Calculated properties

Task: estimate the HSEsol result for TiSn3O8 (#71).
Answer: calculated energy band gap 3.3 eV

Q: What does PBE0@PBE give for LuTaO4 (#115)?
A: The calculated energy band gap is 5.2 eV.

Q: What does DFT (PBEsol) give for ordered Ga0.25Al0.75P0.75As0.25 (#160) (uniaxially strained by +3% along [0001])?
A: The calculated energy band gap is 1.1 eV.

Q: What does HSE06@PBE give for tetragonal BiOBr (P4/nmm)?
A: The calculated energy band gap is 3.1 eV.
Experimentally, BiOBr (P4/nmm) has a band gap of 2.7 eV.

Task: estimate the PBE0@PBE result for PbGeS2 (#26).
Answer: calculated energy band gap 2.2 eV

Q: What does DFT (PBE) give for ordered PbZr0.5Hf0.5O3 (#25)?
A: The calculated energy band gap is 2.2 eV.

Task: estimate the HSE06@PBE result for BAl5N5P (P3m1) (+1.6% uniaxial strain along [0001]).
Answer: calculated energy band gap 2.2 eV

Q: What does B3LYP give for SnOS (P213)?
A: The calculated energy band gap is 0.9 eV.

Task: estimate the DFT (PBEsol) result for Cu2NiTe3 (#187).
Answer: calculated energy band gap 0.0 eV

Q: What does HSE06 hybrid DFT give for cubic SrZrO3 (Pm-3m)?
A: The calculated energy band gap is 4.9 eV.

Q: What does revPBE+D3 give for CaZnO2 (#156)?
A: The calculated energy band gap is 1.9 eV.

Q: What does HSE06@PBE give for SnSrZr2O6 (Amm2)?
A: The calculated energy band gap is 4.4 eV.

Q: What does r2SCAN meta-GGA give for a two-dimensional (2D) nanosheet of PbGeSe2Te (in the unit cell of PbSnSe2Te)?
A: The calculated energy band gap is 0.0 eV.

Task: estimate the rev-vdW-DF2 result for Li2Nb4O11 (C2/m).
Answer: calculated energy band gap 2.7 eV

Q: What does PW91 give for marcasite FeS2 (Pnnm) (+1.6% uniaxial strain along [001])?
A: The calculated energy band gap is 1.1 eV.

Q: What does r2SCAN meta-GGA give for Hf3Al3C5 (#194) (biaxially strained by -2% in the (0001) plane)?
A: The calculated energy band gap is 0.0 eV.